First-principles data

r2SCAN meta-GGA run on Ba2SeH2 in I4/mmm finished: cell volume per atom = 24 Å³/atom